Simulation summary

formula, space group, method, result
Al5Co4Nb, "P4/mmm, tetragonal", GGA-PBEsol, lowest optical phonon frequency at Γ (imaginary shown as negative) 98.92 cm^-1; basal-plane resistivity due to electron-phonon scattering at room temperature 10.42 μΩ-cm; c-axis ρe-ph at room temperature 11.83 μΩ-cm; electron-phonon coupling strength λ 0.121; electron mean free path at room temperature 21.68 nm
Al2GaN2P, "Cm, monoclinic", HSE12s, calculated E_gap 0.0 eV